uncharged aqueous species [La(SO₄)(OH)(H₂O)₆], distorted dodecahedral, singlet, ligand bound by 1 sulfuryl O; ligand, in any protonation state: sulfate by B3LYP-D4/C-PCM with no outer waters => r(La–O_sulfuryl) 2.556 Å, length of the La–O(H) bond 2.398 Å, length of the shortest La–OH₂ bond 2.638 Å, La–H2O bond length (max) 2.782 Å